Calculations on Na2O4U in Pbam, orthorhombic with HISS+SOC yield a computed band gap of 4.5 eV.
Calculations on a 2D sheet of Hf2Se6Zr with LAK yield an electron affinity of 4.9 eV.
With HSE, we obtain for La4SSe5 in Immm, orthorhombic (remark: doubtful: it includes the strain energy of another functional's geometry) a formation energy of -2.2 eV/atom.
With PET-OMat-S (machine-learned potential), we obtain for As_Te (next to 1 Ag, 1 Cu and 2 In) in Ag3CuIn4Te8 in P-4, tetragonal (1 of 16 replaced) a substitution energy of 0.8 eV.
Calculations on neutral Ag_In in AgIn2Mg9 in P4/mmm, tetragonal (supercell of 48 atoms) with GGA-PBEsol yield a density of states within about 0.4 eV of the Fermi level of 0.415 states/eV per atom.
With GGA-PBEsol, we obtain for Cs3H6Ir in Fm-3m, cubic (remark: doubtful) a hole mass (harmonic mean over directions) of 7.659 m_e.
With PET-OMat-S (machine-learned potential), we obtain for SnTe2Y3 in Immm, orthorhombic a formation energy of -1.2 eV/atom.
With GGA-PBEsol, we obtain for the (100) face of AlAsO4 in Cmmm, orthorhombic (15.0 Å slab) a surface energy of 2.3 J/m2.
Calculations on the (10-10) surface of Cu2Al in P-3m1 (14.2 Å film) with LDA (remark: doubtful: it includes the strain energy of another functional's geometry) yield a surface energy of 1.7 J/m2.
Calculations on Ga3PAs2 in C2/m with r²SCAN (remark: doubtful: the k-mesh, or the interpolation on it, may be too coarse) yield a lattice constant a of 6.448 Å.
With HSE, we obtain for Cu4Hg2S3Si2Te5 in P1, triclinic a density of 5.958 g/cm³, a mean distance to the nearest neighbour of 2.369 Å, a lattice constant a of 6.801 Å, a lattice constant b of 6.989 Å, a lattice constant c of 8.477 Å and a mean distance from S to its 4 nearest neighbours of 2.460 Å.
With PET-MAD-S 1.6+D3(BJ) (machine-learned potential), we obtain for Hg3CdTe4 in Pc a bulk modulus of 41 GPa.
Calculations on the (110) surface of Ba2ZnSn in Fm-3m (11.6 Å film) with LDA yield a work function of 2.8 eV.
Calculations on GeMg4O8Si in F-43m, cubic with HSE yield a mean electron effective mass of 0.37 m_e.
Calculations on CoCuF8FeSr in Cmm2, orthorhombic with TM yield a density of states within about 0.4 eV of the Fermi level of 0.354 states/eV per atom, a spin polarisation near the Fermi level of -89.62 % and a largest spin moment on one atom of 3.958 μB.
Calculations on the (100) face of OV in P4/nmm, tetragonal (12.6 Å slab) with HSE (remark: doubtful: it includes the strain energy of another functional's geometry) yield a surface energy of -0.1 J/m2.